Computed values

| compound | symmetry | theory | remark | mixing enthalpy with respect to Pm-3m TiCo3 and Pm-3m TaCo3 [meV atom⁻¹] |
|---|---|---|---|---|
| TaTi2Co9 | P-3m1, trigonal | EAM (force field) | doubtful: the cell and its end members may not have kept one structure | 0.494 |